Calculated properties

According to PBEsol, MnFe₂PdPt₂ [No. 99] (on the lattice of MnFe2PdNi2) has a bulk elastic modulus of 342 GPa.
At the PET-MAD-S 1.6 (machine-learned potential) level, CsRbCd₂Bi₂ [No. 99] (on the lattice of CsRbMg2Bi2) shows a bulk elastic modulus of 17 GPa.
At the r2SCAN level, CaLa₂CoO₆ [No. 148] shows a bulk elastic modulus of 148 GPa.
At the PBEsol level, TaCu₃ [No. 225] shows a bulk elastic modulus of 195 GPa.
At the PET-OMat-S (machine-learned potential) level, La₄Pt₃Au [No. 25] shows a bulk elastic modulus of 77 GPa.
According to SevenNet-l3i5 (machine-learned potential), Re₃FePdNi₃ [No. 99] has a bulk elastic modulus of 292 GPa.
According to MACE-MPA-0 (machine-learned potential), HfSn₃S₄Te₄ [No. 5] has a bulk elastic modulus of 26 GPa.
According to PET-OMat-S (machine-learned potential), Sc₅P₄S [No. 139] has a bulk elastic modulus of 94 GPa.